Computed values

Calculations on AlInO3 (space group #194) (under biaxial strain of -1% in the (0001) plane) with MACE-MPA-0 (machine-learned potential) yield a strain energy of 2.260 meV per atom and a mean biaxial stress (tension positive) of -3.286 GPa.
With GGA-PBEsol, we obtain for O7ScSi2Y (space group #5) (under biaxial strain of +3% in the (010) plane) (remark: doubtful) a strain energy of 17.39 meV per atom.
Calculations on Ba2O6SnTi (space group #123) (under biaxial strain of -1.5% in the (110) plane) with GGA-PBEsol yield a strain energy of 7.069 meV per atom and a mean biaxial stress (tension positive) of -5.521 GPa.
With WC, we obtain for BaSrTi2O6 (space group Fm-3m) (-1.5% biaxial strain in the (001) plane) a strain energy of 6.781 meV per atom and a mean biaxial stress (tension positive) of -6.100 GPa.
With revPBE, we obtain for rutile O2Ti (space group #136) (under biaxial strain of -0.5% in the (001) plane) a strain energy of 0.534 meV per atom and a mean biaxial stress (tension positive) of -1.589 GPa.
Calculations on Te (space group #221) (-2% axial strain in the [110] direction) with r²SCAN (remark: doubtful) yield a strain energy of 0.782 meV per atom.
Calculations on Hf2O8TiZr (space group #8) (under biaxial strain of -3% in the (010) plane) with r²SCAN (remark: doubtful) yield a strain energy of 30.10 meV per atom.
With PET-OMat-S (machine-learned potential), we obtain for L12 AgCu3 (under biaxial strain of -1% in the (001) plane) a strain energy of 0.887 meV per atom and a mean biaxial stress (tension positive) of -1.106 GPa.
With GGA-PBEsol, we obtain for AlAs2Ga2Sb (space group #44) (-1.5% axial strain in the [100] direction) a strain energy of 1.835 meV per atom and a uniaxial tensile stress (negative in compression) of -1.536 GPa.
Calculations on Mo4SSeTe6 (space group P3m1) (+2.25% uniaxial strain along [11-20]) with rev-vdW-DF2 yield a strain energy of 4.265 meV per atom and a uniaxial tensile stress (negative in compression) of 2.597 GPa.
Calculations on HfZrTi2Se8 (space group Pmm2) (+2% biaxial strain in the (001) plane, other dimensions held) with GGA-PBEsol yield a strain energy of 11.15 meV per atom and a mean biaxial stress (tension positive) of 3.678 GPa.
With MACE-MPA-0 (machine-learned potential), we obtain for Au2KRb (space group #225) (under biaxial strain of -1.6% in the (001) plane) a strain energy of 1.331 meV per atom and a mean biaxial stress (tension positive) of -0.395 GPa.
Calculations on Ba2NbO6Sc (space group #123) (under biaxial strain of +3% in the (001) plane) with GGA-PBEsol yield a strain energy of 24.23 meV per atom and a mean biaxial stress (tension positive) of 9.014 GPa.
Calculations on PbC2O4 (space group P-1) (-1% biaxial strain in the (001) plane) with rev-vdW-DF2 yield a strain energy of 0.640 meV per atom and a mean biaxial stress (tension positive) of -0.564 GPa.
Calculations on Cl4Hf (space group #13) (under biaxial strain of +1.5% in the (001) plane) with LDA yield a strain energy of 1.007 meV per atom and a mean biaxial stress (tension positive) of 0.398 GPa.
Calculations on hexagonal-diamond Ge (space group #194) (sheared by +1.2% between the [11-20] and [0001] axes) with AM05 yield a strain energy of 0.431 meV per atom and a τ of 0.466 GPa.